First-principles data

With rev-vdW-DF2, we obtain for the reaction IrF6* + Si* → IrF5* + SiF* on Ir(100) (remark: this method puts whole depositions too far uphill) an energy of reaction with all species adsorbed separately of -3.12 eV. With RPBE//rev-vdW-DF2, we obtain for the step Si2H6* + Br* → SiH3SiH2* + HBr* on tetragonal MoSi2(110) terminated by Mo/Si (remark: not checked against measurements; an adsorbate has partly split) an energy of reaction with all species adsorbed separately of 1.00 eV. Calculations on the Pt(C2H5)F5* + H* → PtF5* + C2H6* step on the (111) surface of Pt with r2SCAN+rVV10//rev-vdW-DF2 (remark: this method puts whole depositions too far uphill) yield an energy of reaction with all species adsorbed separately of 0.45 eV. Calculations on the reaction CH3* + H* → CH4(g) (recombinative desorption) at an adatom and the nearest rest atom (Ge-CH3 and Ge-H) on otherwise clean adatom-reconstructed Ge(111)-2×2 surface (in-plane supercell area 1.66 nm²) with rev-vdW-DF2//r2SCAN+rVV10 (remark: not checked against measurements) yield a ΔE to the non-interacting products (reaction energy) of -0.08 eV, an E_rxn, adsorbed final state, no desorption of -0.16 eV and an energy needed to release the adsorbed product into the gas phase of 0.08 eV. Calculations on the reaction H2S → SH* + H* (dissociative adsorption) on bare (0001) face of low quartz (SiO2) terminated by siloxane groups (A_cell = 1.44 nm²) with RPBE//r2SCAN+rVV10 (remark: not checked against measurements) yield a reaction energy from infinitely separated reactants to the product, best site found of 0.04 eV. With HSE06-D3(BJ)//r2SCAN+rVV10 with a ωB97M-V cluster correction, we obtain for the etch step (*Si)(*SiH)2SiH + Br(g) → (*Si)(*SiH)2Si• + HBr(g) (Br• taking H) on (110)-oriented silicon in which every top surface atom carries one H atom (A_cell = 1.25 nm²) (remark: not checked against measurements; without the halogen atom's spin-orbit coupling) an overall reaction energy (isolated reactants to isolated products) of -0.32 eV and an energy of the adsorbed products relative to the separated reactants of -0.48 eV. With optB88-vdW//rev-vdW-DF2, we obtain for the surface reaction AlHI* → AlI* + H* on aluminum-terminated D023-ZrAl3(110) (remark: this method puts whole depositions too far uphill) an energy of reaction with all species adsorbed separately of 0.11 eV. Calculations on the etch step (*Ge)GeCl3 → *GeCl + GeCl2(g) (GeCl2 leaving; once the site has reacted with 2 HCl) on (2×1)-reconstructed Si0.5Ge0.5(100) surface with each dimer atom terminated by one chlorine atom (the Ge atom with initial neighbours Cl 2.15 Å, Cl 2.15 Å, Cl 2.16 Å, Ge 2.49 Å, cleaving both its 2.15 Å and its 2.49 Å bond, 1.22 nm² slab cell) with HSE06-D3(BJ)//r2SCAN+rVV10 (remark: not checked against measurements; includes the strain of a crowded layer; may include the relief of strain in an etched pit; one random arrangement of the alloy) yield an E(adsorbed products) − E(reactants), before desorption of 0.12 eV.